Calculated properties

DFT-r2SCAN predicts that the 99Ru Mössbauer effect in cubic Mg₃Ru₂ (P4₁32) has an isomer shift against Ru metal (Ru) of -0.04 mm/s, a quadrupole coupling (Ru) of -0.55 mm/s, a field gradient Vzz (Ru) of -7.07 ×10²¹ V/m² and a field gradient's asymmetry (Ru) of 0.00. DFT-r2SCAN gives the 99Ru Mössbauer effect in orthorhombic ScTa₂Ru (Immm) an isomer shift against Ru metal (Ru) of -0.01 mm/s, a quadrupole coupling (Ru) of -0.36 mm/s, a field gradient Vzz (Ru) of -4.61 ×10²¹ V/m² and a field gradient's asymmetry (Ru) of 0.61. DFT-r2SCAN gives the 99Ru Mössbauer effect in monoclinic V₂RuGe (P2₁/m) an isomer shift against Ru metal (Ru) of -0.26 mm/s, a quadrupole coupling (Ru) of -0.44 mm/s, a field gradient Vzz (Ru) of -5.64 ×10²¹ V/m² and a field gradient's asymmetry (Ru) of 0.69. DFT-r2SCAN predicts that the 99Ru Mössbauer effect in tetragonal Hf₃Ru₂Cu (P4/mmm) has an isomer shift against Ru metal (Ru) of -0.03 mm/s and a quadrupole coupling (Ru) of 0.03 mm/s. DFT-r2SCAN predicts that the 99Ru Mössbauer effect in tetragonal YVRu₂ (P4/mmm) has an isomer shift against Ru metal (Ru) of -0.01 mm/s, a quadrupole coupling (Ru) of 0.20 mm/s, a field gradient Vzz (Ru) of 2.59 ×10²¹ V/m² and a field gradient's asymmetry (Ru) of 0.00. DFT-r2SCAN predicts that the 99Ru Mössbauer effect in rhombohedral Cr₂RuN (R3m) has an isomer shift against Ru metal (Ru) of 0.02 mm/s, a quadrupole coupling (Ru) of -0.24 mm/s, a field gradient Vzz (Ru) of -3.06 ×10²¹ V/m² and a field gradient's asymmetry (Ru) of 0.71. DFT-r2SCAN predicts that the 99Ru Mössbauer effect in orthorhombic VRuP₂ (Pmc2₁) has an isomer shift against Ru metal (Ru) of -0.44 mm/s, a quadrupole coupling (Ru) of 0.54 mm/s, a field gradient Vzz (Ru) of 6.92 ×10²¹ V/m² and a field gradient's asymmetry (Ru) of 0.63. DFT-r2SCAN predicts that the 99Ru Mössbauer effect in orthorhombic V₁₂RuGe₃ (Pmmm) has an isomer shift against Ru metal (Ru) of 0.42 mm/s, a quadrupole coupling (Ru) of 0.16 mm/s, a field gradient Vzz (Ru) of 2.03 ×10²¹ V/m² and a field gradient's asymmetry (Ru) of 0.78. DFT-r2SCAN gives the 99Ru Mössbauer effect in triclinic RuAlSi (P1̄) an isomer shift against Ru metal (Ru) of -0.44 mm/s, a quadrupole coupling (Ru) of 0.39 mm/s, a field gradient Vzz (Ru) of 5.09 ×10²¹ V/m² and a field gradient's asymmetry (Ru) of 0.29. DFT-r2SCAN predicts that the 99Ru Mössbauer spectrum of VFeRuAl (F-43m) has an isomer shift against Ru metal (Ru) of -0.05 mm/s and a quadrupole coupling (Ru) of 0.00 mm/s. DFT-r2SCAN gives the 99Ru Mössbauer effect in orthorhombic Y₅RuAg₂ (Pbam) an isomer shift against Ru metal (Ru) of 0.23 mm/s, a quadrupole coupling (Ru) of 1.11 mm/s, a field gradient Vzz (Ru) of 14.4 ×10²¹ V/m² and a field gradient's asymmetry (Ru) of 0.97. DFT-r2SCAN predicts that the 99Ru Mössbauer effect in triclinic Ni₂Ru₂Rh₇ (P1̄) has an isomer shift against Ru metal (Ru) of -0.01 mm/s, a quadrupole coupling (Ru) of 0.10 mm/s, a field gradient Vzz (Ru) of 1.30 ×10²¹ V/m² and a field gradient's asymmetry (Ru) of 0.65. DFT-r2SCAN predicts that the 99Ru Mössbauer effect in tetragonal Nb₂RuSi₂ (P4/mbm) has an isomer shift against Ru metal (Ru) of -0.24 mm/s, a quadrupole coupling (Ru) of -0.05 mm/s, a field gradient Vzz (Ru) of -0.65 ×10²¹ V/m² and a field gradient's asymmetry (Ru) of 0.00. DFT-r2SCAN gives the 99Ru Mössbauer effect in orthorhombic V₄W₃Ru (Pmmm) an isomer shift against Ru metal (Ru) of 0.11 mm/s, a quadrupole coupling (Ru) of 0.51 mm/s, a field gradient Vzz (Ru) of 6.55 ×10²¹ V/m² and a field gradient's asymmetry (Ru) of 0.21. DFT-r2SCAN gives the 99Ru Mössbauer effect in monoclinic La₂NiRu (P2₁/m) an isomer shift against Ru metal (Ru) of 0.09 mm/s, a quadrupole coupling (Ru) of 0.46 mm/s, a field gradient Vzz (Ru) of 5.98 ×10²¹ V/m² and a field gradient's asymmetry (Ru) of 0.87. DFT-r2SCAN predicts that the 99Ru Mössbauer spectrum of Y4RuAg (F-43m) has an isomer shift against Ru metal (Ru) of 0.27 mm/s, a quadrupole coupling (Ru) of 0.42 mm/s, a field gradient Vzz (Ru) of 5.38 ×10²¹ V/m² and a field gradient's asymmetry (Ru) of 0.00. DFT-r2SCAN predicts that the 99Ru Mössbauer effect in tetragonal YRuAl₅ (P4/mmm) has an isomer shift against Ru metal (Ru) of -0.17 mm/s, a quadrupole coupling (Ru) of -0.04 mm/s, a field gradient Vzz (Ru) of -0.50 ×10²¹ V/m² and a field gradient's asymmetry (Ru) of 0.00. DFT-r2SCAN predicts that the 99Ru Mössbauer effect in tetragonal TiVFeRu (P4mm) has an isomer shift against Ru metal (Ru) of 0.11 mm/s, a quadrupole coupling (Ru) of 0.13 mm/s, a field gradient Vzz (Ru) of 1.69 ×10²¹ V/m² and a field gradient's asymmetry (Ru) of 0.00. DFT-r2SCAN predicts that the 99Ru Mössbauer effect in tetragonal Y₂RuZn (P4/mmm) has an isomer shift against Ru metal (Ru) of -0.10 mm/s, a quadrupole coupling (Ru) of 0.28 mm/s, a field gradient Vzz (Ru) of 3.55 ×10²¹ V/m² and a field gradient's asymmetry (Ru) of 0.00. DFT-r2SCAN predicts that the 99Ru Mössbauer effect in tetragonal Zr₂Ru (I4/mmm) has an isomer shift against Ru metal (Ru) of -0.06 mm/s, a quadrupole coupling (Ru) of -0.05 mm/s, a field gradient Vzz (Ru) of -0.68 ×10²¹ V/m² and a field gradient's asymmetry (Ru) of 0.00. DFT-r2SCAN gives the 99Ru Mössbauer effect in orthorhombic perovskite GdRuO₃ an isomer shift against Ru metal (Ru) of -0.59 mm/s, a quadrupole coupling (Ru) of -0.93 mm/s, a field gradient Vzz (Ru) of -12.0 ×10²¹ V/m² and a field gradient's asymmetry (Ru) of 0.68. DFT-r2SCAN gives the 99Ru Mössbauer effect in tetragonal Ca₂NiRuSi₂ (P4̄m2) an isomer shift against Ru metal (Ru) of -0.21 mm/s, a quadrupole coupling (Ru) of -0.09 mm/s, a field gradient Vzz (Ru) of -1.14 ×10²¹ V/m² and a field gradient's asymmetry (Ru) of 0.00. DFT-r2SCAN predicts that the 99Ru Mössbauer effect in full-Heusler Ru₂CrAl (Fm3̄m) has an isomer shift against Ru metal (Ru) of -0.20 mm/s, a quadrupole coupling (Ru) of 0.02 mm/s, a field gradient Vzz (Ru) of 0.21 ×10²¹ V/m² and a field gradient's asymmetry (Ru) of 0.37. DFT-r2SCAN predicts that the 99Ru Mössbauer effect in orthorhombic CaRuZn (Imma) has an isomer shift against Ru metal (Ru) of -0.08 mm/s, a quadrupole coupling (Ru) of 0.62 mm/s, a field gradient Vzz (Ru) of 8.04 ×10²¹ V/m² and a field gradient's asymmetry (Ru) of 0.27. DFT-r2SCAN gives the 99Ru Mössbauer effect in monoclinic Ta₆Nb₃Ru (P2₁/m) an isomer shift against Ru metal (Ru) of 0.00 mm/s, a quadrupole coupling (Ru) of -0.27 mm/s, a field gradient Vzz (Ru) of -3.54 ×10²¹ V/m² and a field gradient's asymmetry (Ru) of 0.32. DFT-r2SCAN gives the 99Ru Mössbauer effect in rhombohedral Ba₃Ru₂O₉ (R3̄c) an isomer shift against Ru metal (Ru) of 0.30 mm/s, a quadrupole coupling (Ru) of 0.22 mm/s, a field gradient Vzz (Ru) of 2.79 ×10²¹ V/m² and a field gradient's asymmetry (Ru) of 0.00. DFT-r2SCAN gives the 99Ru Mössbauer effect in tetragonal BaRuGe₃ (I4mm) an isomer shift against Ru metal (Ru) of -0.34 mm/s, a quadrupole coupling (Ru) of 0.30 mm/s, a field gradient Vzz (Ru) of 3.83 ×10²¹ V/m² and a field gradient's asymmetry (Ru) of 0.00. DFT-r2SCAN gives the 99Ru Mössbauer effect in orthorhombic Ca₇RuN₆ (Pbcn) an isomer shift against Ru metal (Ru) of 0.09 mm/s, a quadrupole coupling (Ru) of -0.33 mm/s, a field gradient Vzz (Ru) of -4.25 ×10²¹ V/m² and a field gradient's asymmetry (Ru) of 0.74. DFT-r2SCAN predicts that the 99Ru Mössbauer spectrum of Fr3Ru2O8 (R-3m) has an isomer shift against Ru metal (Ru) of 0.60 mm/s, a quadrupole coupling (Ru) of 0.49 mm/s, a field gradient Vzz (Ru) of 6.38 ×10²¹ V/m² and a field gradient's asymmetry (Ru) of 0.00. DFT-r2SCAN gives the 99Ru Mössbauer effect in tetragonal Nb₄Ru₄Ir (I4/mmm) an isomer shift against Ru metal (Ru) of 0.01 mm/s, a quadrupole coupling (Ru) of -0.21 mm/s, a field gradient Vzz (Ru) of -2.73 ×10²¹ V/m² and a field gradient's asymmetry (Ru) of 0.71. DFT-r2SCAN gives the 99Ru Mössbauer effect in tetragonal SmRuGe (P4/nmm) an isomer shift against Ru metal (Ru) of -0.39 mm/s, a quadrupole coupling (Ru) of 0.33 mm/s, a field gradient Vzz (Ru) of 4.23 ×10²¹ V/m² and a field gradient's asymmetry (Ru) of 0.00. DFT-r2SCAN predicts that the 99Ru Mössbauer effect in tetragonal SrRu₄P₃ (P4/mmm) has an isomer shift against Ru metal (Ru) of -0.47 mm/s, a quadrupole coupling (Ru) of 0.31 mm/s, a field gradient Vzz (Ru) of 4.04 ×10²¹ V/m² and a field gradient's asymmetry (Ru) of 0.17.